DFT results

formula; system; method; remark; result
the reaction AlH2I* → AlH2* + I* on Al/Rh-terminated RhAl(110); -; harmonic transition-state theory on rev-vdW-DF2; "this method missed its lab check on barriers; the barrier may be far too high, as the path may not begin at the reactant's lowest pose; the saddle is mainly another motion than the bond's breaking"; "log10 kb (s⁻¹ per site, unit coverages) at 300 °C 5.0; log10 of the reactive sticking coefficient at 300 °C 0.0"
dissociation of adsorbed AlClI₃ into adsorbed AlI₃ and Cl on the Al/Ir-terminated IrAl(110) surface; -; harmonic transition-state theory on rev-vdW-DF2; "this method missed its lab check on barriers; the path may rise further; the barrier may be far too high, as the path may not begin at the reactant's lowest pose; only an estimate, as no saddle converged"; log10 kb (s⁻¹ per site, unit coverages) at 300 °C 1.8
*SiH₂I₂ → *SiH₂I + *I over Mo(321); -; harmonic transition-state theory on RPBE//rev-vdW-DF2; "it probably has a faster way to split; no saddle, as the path falls straight to the products; a reactant or product has no intact minimum; further bonds break past the saddle"; log10 kb (s⁻¹ per site, unit coverages) at 300 °C 9.6
SiH₂Cl₂* → SiH₂Cl* + Cl* on Si-terminated C54-TiSi₂(111) with 8.8 Br/nm² preadsorbed; slab cell with a surface area of 1.36 nm²; harmonic transition-state theory on RPBE//rev-vdW-DF2; "the surface itself rearranges; an adsorbed state may be short-lived; the layer has a lower arrangement that the search missed; counts from the reactant's rearranged layer; the top may be too high, as its layer is in a higher form than the reactant's; the search may have missed a lower arrangement of the layer; may include a further rebuilding of the surface; the layer is metastable; only an estimate, as no saddle converged"; log10 kb (s⁻¹ per site, unit coverages) at 300 °C -9.2
formation of TiCpCl2* and AlH(CH₃)₂Cl* from TiCpCl3* and AlH(CH₃)₂* on the Al-terminated γ-TiAl(110) slab; -; harmonic transition-state theory on optB88-vdW//rev-vdW-DF2; "the same calculation in rev-vdW-DF2 missed its lab check on barriers; a bond is so stretched that an adsorbate may be little more than its pieces; DFT didn't follow the whole path"; log10 kb (s⁻¹ per site, unit coverages) at 300 °C 2.4
CH₃C* dissociation into CH₃* and C* on the Al/Co-terminated CoAl(110) surface; -; harmonic transition-state theory on RPBE//rev-vdW-DF2; a lower minimum than the products' lies just after the saddle; log10 kb (s⁻¹ per site, unit coverages) at 300 °C 4.4
step in which adsorbed IrCl₃ and adsorbed Al react to give adsorbed IrCl₂ and adsorbed AlCl on Ir(111); -; harmonic transition-state theory on r2SCAN+rVV10//rev-vdW-DF2; "the same calculation in rev-vdW-DF2 missed its lab check on barriers; a bond is so stretched that an adsorbate may be little more than its pieces"; log10 kb (s⁻¹ per site, unit coverages) at 300 °C -0.2
SiFI₂* -> SiFI* + I* on δ-Ni₂Si(100) with Ni termination, in the b < a < c setting; -; harmonic transition-state theory on RPBE//rev-vdW-DF2; "an adsorbate has partly split; no saddle, as the path falls straight to the products"; log10 kb (s⁻¹ per site, unit coverages) at 300 °C 6.0
the reaction Mo((CH3)3CN)2(N(CH3)2)2(NH)* → Mo((CH3)3CN)2(N(CH3)2)(NH)* + N(CH3)2* on Mo/N-terminated β-Mo2N(001); -; harmonic transition-state theory on r2SCAN+rVV10//rev-vdW-DF2; "the same calculation in rev-vdW-DF2 missed its lab check on barriers; the program warned about an electronic state"; log10 kb (s⁻¹ per site, unit coverages) at 300 °C -5.6
SiH₂N(CH₃)₂* → SiHN(CH₃)₂* + H* on the Si-terminated tetragonal MoSi₂(112) surface; -; harmonic transition-state theory on rev-vdW-DF2; "this method missed its lab check on barriers; the surface itself rearranges"; log10 kb (s⁻¹ per site, unit coverages) at 300 °C 6.4
reaction Ta(NH3)Cp(CO)2* → TaCp(CO)2* + NH3* on N-terminated ε-TaN(10-11); -; harmonic transition-state theory on optB88-vdW//rev-vdW-DF2; "the same calculation in rev-vdW-DF2 missed its lab check on barriers; the barrier may be far too high, as the path may not begin at the reactant's lowest pose; only an estimate, as no saddle converged"; log10 kb (s⁻¹ per site, unit coverages) at 300 °C 3.4
WO(OH)Cl₂* → WO₂Cl₂* + H* on the Si-terminated tetragonal WSi₂(112) surface; -; harmonic transition-state theory on r2SCAN+rVV10//rev-vdW-DF2; the same calculation in rev-vdW-DF2 missed its lab check on barriers; log10 kb (s⁻¹ per site, unit coverages) at 300 °C -2.7
reaction Ir(EtCp)(cod)* → Ir(cod)* + (EtCp)* on Si-terminated IrSi(011) (axes b < a < c); cod: 1,5-cyclooctadiene; harmonic transition-state theory on RPBE//rev-vdW-DF2; "the barrier may be far too high, as the path may not begin at the reactant's lowest pose; DFT didn't follow the whole path"; "log10 kb (s⁻¹ per site, unit coverages) at 300 °C -16.9; log10 of the reactive sticking coefficient at 300 °C -24.9"
splitting of Al(C₂H₅)₃* into Al(C₂H₅)₂* + C₂H₅* on the mixed aluminum/nickel-terminated NiAl(110) surface; -; harmonic transition-state theory on RPBE//rev-vdW-DF2; -; "log10 kb (s⁻¹ per site, unit coverages) at 300 °C 6.8; log10 of the reactive sticking coefficient at 300 °C -9.3"
Al(C₂H₅)₃* + RuF₅* -> Al(C₂H₅)₃F* + RuF₄* on Al-terminated RuAl (100); -; harmonic transition-state theory on rev-vdW-DF2; "this method missed its lab check on barriers; only an estimate, as no saddle converged; further bonds break past the saddle"; log10 kb (s⁻¹ per site, unit coverages) at 300 °C -7.0
Al(CH₃)₃* → Al(CH₃)₂* + CH₃* on Co(0001); -; harmonic transition-state theory on rev-vdW-DF2; "this method missed its lab check on barriers; it probably has a faster way to split; no saddle, as the path falls straight to the products; a reactant or product has no intact minimum"; log10 kb (s⁻¹ per site, unit coverages) at 300 °C 9.1
Si₃H₈(ads) → SiH₃SiH₂SiH₂(ads) + H(ads) on Si-terminated Mo₅Si₃(110); -; harmonic transition-state theory on optB88-vdW//rev-vdW-DF2; "the same calculation in rev-vdW-DF2 missed its lab check on barriers; a bond is so stretched that an adsorbate may be little more than its pieces; it probably has a faster way to split; no saddle, as the path falls straight to the products; a reactant or product has no intact minimum; further bonds break past the saddle"; log10 kb (s⁻¹ per site, unit coverages) at 300 °C 9.7
*Al(CH₃)₂F → *Al(CH₃)₂ + *F over Ru(0001); -; harmonic transition-state theory on RPBE//rev-vdW-DF2; "only an estimate, as no saddle converged; a reactant or product has no intact minimum"; log10 kb (s⁻¹ per site, unit coverages) at 300 °C 11.8
RhCl(PF₃)* dissociation into RhCl* and PF₃* on N-precovered Rh(111) (6.0 N/nm²); slab cell with a surface area of 1.01 nm²; harmonic transition-state theory on RPBE//rev-vdW-DF2; "the layer rearranges into a lower form than its reference; the layer has a lower arrangement that the search missed"; log10 kb (s⁻¹ per site, unit coverages) at 300 °C 1.2
reaction Cu(CH3)* + H* → Cu* + CH4* on Al-terminated θ-CuAl2(001); -; harmonic transition-state theory on rev-vdW-DF2; "this method missed its lab check on barriers; the surface itself rearranges; the saddle is only one stage's, and another may be higher; DFT didn't follow the whole path"; log10 kb (s⁻¹ per site, unit coverages) at 300 °C 2.7
the reaction CCC* → C2* + C* on Al/Sc-terminated Al3Sc(111); -; harmonic transition-state theory on RPBE//rev-vdW-DF2; "an adsorbed atom has sunk below the surface; the surface itself rearranges"; log10 kb (s⁻¹ per site, unit coverages) at 300 °C -0.3
elementary step COH* → OH* + C* on Al₃Ta(110) with Al termination; -; harmonic transition-state theory on optB88-vdW//rev-vdW-DF2; "the same calculation in rev-vdW-DF2 missed its lab check on barriers; a lower minimum than the products' lies just after the saddle"; log10 kb (s⁻¹ per site, unit coverages) at 300 °C -2.1
OH_ads → H_ads + O_ads on TaSi₂(101̄2), Si-terminated; -; harmonic transition-state theory on r2SCAN+rVV10//rev-vdW-DF2; "the same calculation in rev-vdW-DF2 missed its lab check on barriers; the surface itself rearranges"; log10 kb (s⁻¹ per site, unit coverages) at 300 °C -0.5
surface reaction SiH₃SiH₂_ads → SiH₃_ads + SiH₂_ads on Mo₃Si(110), Si termination; -; harmonic transition-state theory on r2SCAN+rVV10//rev-vdW-DF2; the same calculation in rev-vdW-DF2 missed its lab check on barriers; log10 kb (s⁻¹ per site, unit coverages) at 300 °C 6.4